Computed values

According to r2SCAN with HSE06 band edges, Li on Be's site in Na2BeB2O5 [C2/c] (in the growth that favours it most) (remark: further charges may be stable) has a defect formation energy ΔHD,q (q = +1, EF = EV) of 1.32 eV, a defect formation energy ΔHD,q (q = 0, EF = EV) of 1.11 eV and a defect formation energy ΔHD,q (q = -1, EF = EV) of 3.75 eV.
At the HSE06 level, As on N's site next to Si on Ga's site in wurtzite GaN [P63mc] shows an E_bind (energy cost of separating the pair) for As(N)^0 + Si(Ga)^+ → (As(N)-Si(Ga))^+ of -0.06 eV.
At the r2SCAN+rVV10 with HSE06 band edges level, interstitial Te in 3R-MoTe2 [R3m] (remark: further charges may be stable) shows a 300 K emission peak width (FWHM) for capture of a CBM electron by the +2 charge state of 0.28 eV.
At the r2SCAN level, Zr6O2N [Pnnm] shows a ΔHf of -1.8 eV/atom.
According to r2SCAN with HSE06 band edges, substitutional molybdenum on the lanthanum site in A-lanthanum oxide (at the chemical potential limit most favorable to the defect) has a defect formation energy ΔHD,q (q = +3, EF = EV) of -6.67 eV, a defect formation energy ΔHD,q (q = +2, EF = EV) of -4.12 eV, a defect formation energy ΔHD,q (q = 0, EF = EV) of 3.06 eV, a defect formation energy ΔHD,q (q = -1, EF = EV) of 6.80 eV, a defect formation energy ΔHD,q (q = -2, EF = EV) of 10.79 eV and a defect formation energy ΔHD,q (q = -3, EF = EV) of 15.95 eV.
At the r2SCAN level, Pt2Sr(100) [Fd-3m, No. 227] (outermost layer 2 Pt, subsurface Sr) shows a work function of 4.2 eV.
According to r2SCAN, Na2PdN4O12(001) [P21/c, No. 14] (outermost layer a half layer of O, subsurface O, N, O, a half layer of O and Na) has a surface energy γ of 0.2 J/m2.
According to r2SCAN with HSE06 band edges, substitutional lithium on the beryllium site in BeHgSe2 [Pna21, No. 33] (remark: further charges may be stable) has a transition level ε(0/−) measured from the VBM of 0.33 eV and a transition level ε(0/−) measured down from the CBM of 1.59 eV.